Simulation summary

| formula | system | functional | remark | result |
|---|---|---|---|---|
| unsupported 6-cation-layer ZrO2 (001) slab cleaved from the antipolar Pbca phase | planes indexed in a 10.1 × 5.3 × 5.1 Å lattice, bare surfaces, 1 strontium replacing zirconium and 1 oxygen vacancy per 53 Å² cell, dopants in the middle of the film | r²SCAN+rVV10 | not checked against measurements; the doped film is only metastable | mean Δ bond vector, doped vs undoped, cation layer 1 from the surface, symmetrized over both faces 0.26 Å; mean Δ bond vector, doped vs undoped, cation layer 2 from the surface, symmetrized over both faces 0.19 Å; mean Δ bond vector, doped vs undoped, cation layer 3 from the surface, symmetrized over both faces 0.26 Å |
| isolated slab with 6 metal-atom layers built from bulk ferroelectric Pca21 Hf0.5Zr0.5O2 in the (001) orientation | polar axis c, Hf and Zr in alternate planes, 1×2 cell, with 2 × (OH⁻ added on the positive face and H⁺ added on the negative face), doped with 1 Ge for Hf per 53 Å² cell, dopants in the middle layers | r²SCAN+rVV10 | not checked against measurements | mean change on doping in the bond vectors of cation layer 1, counted from the polarization's positive face 0.03 Å; mean change on doping in the bond vectors of cation layer 2, counted from the polarization's positive face 0.04 Å; mean change on doping in the bond vectors of cation layer 3, counted from the polarization's positive face 0.12 Å; mean change on doping in the bond vectors of cation layer 4, counted from the polarization's positive face 0.23 Å; mean change on doping in the bond vectors of cation layer 5, counted from the polarization's positive face 0.10 Å; mean change on doping in the bond vectors of cation layer 6, counted from the polarization's positive face 0.06 Å |
| wurtzite AlN (10-10) slab model (space group P63mc, 6 cation layers, no substrate) | dopants in the middle layers: 1 Ga for Al in a bare 3×2 cell of 92 Å² | r²SCAN+rVV10 | not checked against measurements | mean Δ bond vector, doped vs undoped, cation layer 1 from the surface, symmetrized over both faces 0.00 Å; mean Δ bond vector, doped vs undoped, cation layer 2 from the surface, symmetrized over both faces 0.01 Å; mean Δ bond vector, doped vs undoped, cation layer 3 from the surface, symmetrized over both faces 0.01 Å |
| a free-standing (101) film of 6 cation layers cut from tetragonal (P42/nmc) HfO2 | indexed on a 3.6 × 3.6 × 5.2 Å cell, bare, doped with 1 Al for Hf and 1 interstitial H per 45 Å² cell, dopants in the outermost cation layer | r²SCAN+rVV10 | not checked against measurements; includes the doped film's leaving its phase | mean Δ bond vector, doped vs undoped, in cation layer 1 from the dopant-side face 0.64 Å; mean Δ bond vector, doped vs undoped, in cation layer 2 from the dopant-side face 0.52 Å; mean Δ bond vector, doped vs undoped, in cation layer 3 from the dopant-side face 0.47 Å; mean Δ bond vector, doped vs undoped, in cation layer 4 from the dopant-side face 0.48 Å; mean Δ bond vector, doped vs undoped, in cation layer 5 from the dopant-side face 0.49 Å; mean Δ bond vector, doped vs undoped, in cation layer 6 from the dopant-side face 0.50 Å |